Ca2Ti2SnSiO10 [C2], (010)-plane biaxial strain: +0.75% by DFT-PBEsol → strain-induced change in total energy 0.796 meV atom⁻¹, average in-plane normal stress (+ tensile, − compressive) 1.366 GPa
KLiTl2O2 [Cm] by EV93 → m_h* (harmonic average over directions) 1.638 mₑ